Simulation summary

[DD-RSH-CAM] ZB gallium arsenide, interstitial boron atom: r_min(B–Ga), charge state q = +1 = 1.98 Å, r_min(B–Ga), charge state q = -1 = 1.99 Å